Calculated properties

r2SCAN meta-GGA gives CuIrTa [Imm2] a bulk elastic modulus of 255 GPa.